Calculated properties

compound	space group	system	theory	result
Ag2GeHgS2Te2	No. 5	-	HSE06	theoretical Eg^dir 0.86 eV; theoretical electronic band gap Eg with SOC included 0.72 eV
AsRh2Sn	No. 11	(011) surface	RPBE	H adsorption energy (RPBE) -0.24 eV